Simulation summary

monoclinic zirconia (#14), Cl–Y complex (Cl$_{\mathrm{O}}$–Y$_{\mathrm{Zr}}$) by PBE0 -> (0/1-) defect level above the top of the valence band 5.34 eV
polar orthorhombic hafnium oxide (#29), vacancy–H complex (v$_{\mathrm{Hf}}$–H$_{\mathrm{i}}$) by r2SCAN (remark: the host may rearrange around v_Hf–H_i(+1); the host may rearrange around v_Hf–H_i(0)) -> (1+/0) defect level above the top of the valence band 0.48 eV